Calculated properties

Hg3Mg (space group Pm-3m, No. 221) | r²SCAN | volume: 22 Å³ per atom
In2AsP (space group P-4m2) | r²SCAN | volume: 22 Å³ per atom